First-principles data

Compound & Space group & Case & Functional & Remark & Substitution energy [eV] \\
\hline
RbTlIn$_{2}$I$_{4}$ & P2/m & mercury substituting for thallium, 1 in 4 & DFT-r2SCAN & - & 1.62 \\
Cu$_{3}$Sn & P6$_{3}$/mmc & iridium substituting for tin, 1 in 6 & DFT-r2SCAN & doubtful & 0.65 \\
HgZn$_{2}$SSe$_{2}$ & Pm & aluminum substituting for zinc (site 2 of 4), 1 in 8 & DFT-HSE06 & doubtful: it includes the strain energy of another functional's geometry & 0.73 \\
Li2MgIr & P-43m & Mn substituting for Mg (next to 4 Ir, 4 Li and 6 Mg), 1 in 8 & DFT-HSE06 & - & 0.04 \\